First-principles data

## Ge7C in Pmm2, Mn substitutional on Ge (Mn_Ge) (site 1 of 5), 1 in 56
r²SCAN results
electronic density of states near the Fermi level (within about 0.4 eV): 0.083 states/eV per atom
spin polarisation near the Fermi level: 22.04 %
net spin magnetic moment per cell: 3.364 μ_B
largest single-site spin moment (m_max): 3.692 μ_B

## HfZrNb2S8 in C2/m
r²SCAN+rVV10 results
electronic density of states near the Fermi level (within about 0.4 eV): 0.351 states/eV per atom